Calculated properties

pristine Mo(110), reaction C5H14NSi* + H2O → SiMe3(NMe2) + OH* at a full inhibitor layer of (dimethylamino)trimethylsilane (bound by SiMe3(NMe2) → SiC5H14N* + ½ H2; 2.0 per nm²), surface cell area 1.54 nm² by rev-vdW-DF2//r²SCAN+rVV10 (remark: r2SCAN+rVV10 missed its lab check on layers' densities and losses) → transition-state energy (relative to the separated reactants) 0.24 eV, reaction energy (from the separated reactants to the adsorbed products) -0.65 eV, reaction energy (from the separated reactants to the separated products) 0.39 eV, reaction energy (from the separated reactants to the separated products, with the surface annealed) -0.11 eV, desorption energy of the gaseous product 1.04 eV
NH2 adsorbed on β-Si3N4(0001) with 6.0 NH2 and 6.0 NH per nm², coverage 0.67 per nm², intact by r²SCAN+rVV10 → shortest hydrogen bond (N-H···N, from the surface's H to the acceptor) 2.14 Å, largest change in N-H bond length on adsorption 0.004 Å
BiPh3 adsorbed on hydroxylated α-Al2O3(0001), with 15.3 bridging OH per nm², not dissociated, surface concentration 0.73E14 cm-2 by r²SCAN+rVV10 (remark: not checked against measurements) → adsorption energy (negative if bound) -1.14 eV
otherwise H-passivated (110) surface of Ge, band of the Ge-H stretch of GeH bonded to three Ge (one mode per cell) at the reacting site before the step SiH3CH3(g) → SiH2CH3* + H* (at two bonded surface atoms (bare Ge and bare Ge)), 1.4 nm² surface cell by PBEsol → harmonic wavenumber 1958 cm-1